Calculated properties

- Tl2S2Te(110) slab in Cmc2_1, #36, 17.8 Å slab: r²SCAN+rVV10 ionization energy 4.6 eV
- LaCO in C2/m, (010) surface, 4.0 Å film: r²SCAN ionization energy 5.1 eV
- Ra2GeO4(100) slab in I4/mmm, #139, 10.1 Å slab: r²SCAN+D3(BJ) ionization energy 3.3 eV
- PtTe2 in P6_3mc, #186, isolated sheet, 1 ML: DFT-LDA ionization energy 4.9 eV
- KTe(11-20) slab in P6_3/mmc, #194, 5.6 Å slab: HSE ionization energy 3.8 eV
- Pt3TeS4Se, neutral S monovacancy (V_S) (site 2 of 2) in a sheet, 36 atoms/cell: HISS (remark: doubtful) ionization energy 5.7 eV
- YInSe3(11-20) slab in R3c, #161, 14.1 Å slab: vdW-DF-C09 ionization energy 5.7 eV
- TlF3(010) slab in Pnma, #62, 3.5 Å slab: GGA-PBEsol ionization energy 9.6 eV